SiH2Cl2 adsorbed on Si0.5Ge0.5(100)-(2×1), with one H on each dimer atom, coverage 0.82 per nm², intact by r2SCAN+rVV10 (remark: one random arrangement of the alloy) → shortest nonbonded Si···H distance between adsorbate Si and surface H 2.94 Å, largest adsorption-induced change in Si-H bond length 0.004 Å, largest adsorption-induced change in Si-Cl bond length 0.003 Å
TiN(111) with 1 ML NH on the next N sites and adsorbed SiH4, coverage 1.08 per nm², intact by r2SCAN+rVV10 (remark: an idealized termination) → shortest nonbonded Si···H distance between adsorbate Si and surface H 2.97 Å, largest adsorption-induced change in Si-H bond length 0.002 Å
SiH3(NMe2) adsorbed on Si(100)-(2×1), with one H on each dimer atom, coverage 0.85 per nm², intact by r2SCAN+rVV10 → shortest nonbonded Si···H distance between adsorbate Si and surface H 2.90 Å, largest adsorption-induced change in Si-H bond length 0.019 Å